[DFT (PBE)] zirconium diselenide (ZrSe₂), nanosheet: electron affinity = 5.13 eV
[optB88-vdW] ordered MoSe₀.₅Te₁.₅, nanosheet, +1% uniaxial strain in its plane, at right angles to a shortest lattice vector, other dimensions held (remark: doubtful): electron affinity = 3.86 eV
[HSE06@PBE] Sb2SeTe2, sheet: electron affinity = 4.22 eV
[DFT (PBEsol)] Bi4Te3Se3, sheet: electron affinity = 4.89 eV
[DFT (PBEsol)] GST124 (GeSb₂Te₄), nanosheet: electron affinity = 4.13 eV
[DFT (PBEsol)] GeInSbTe₄, nanosheet, on the lattice of GeBiSbTe4 (remark: doubtful): electron affinity = 4.93 eV
[DFT (PBEsol)] germanium selenide (GeSe), nanosheet: electron affinity = 3.50 eV
[DFT (r2SCAN)] Bi2S3, sheet, on the lattice of Bi2Se3: electron affinity = 5.64 eV
[DFT (LDA)] ordered MoSe₀.₅S₁.₅, nanosheet, +1.6% biaxial strain in its plane (remark: doubtful): electron affinity = 4.27 eV
[DFT (r2SCAN)] In2SeS, sheet (remark: doubtful): electron affinity = 4.25 eV
[RPBE] Sn₂TiS₆, nanosheet: electron affinity = 5.64 eV
[HSE03] In3SbSe6, sheet, on the lattice of Bi3SbSe6 (remark: doubtful): electron affinity = 5.09 eV
[DFT (PBEsol)] NbS₂Cl₂, nanosheet, on the lattice of NbS2Br2: electron affinity = 4.07 eV
[DFT (PBE)] Hf2Sn2S3Se5, sheet (remark: doubtful): electron affinity = 5.07 eV
[DFT (PBEsol)] TiSSe, nanosheet, on the lattice of SnSSe (remark: doubtful): electron affinity = 5.58 eV
[PW91+U] copper tungsten sulfide (Cu₂WS₄), nanosheet: electron affinity = 4.22 eV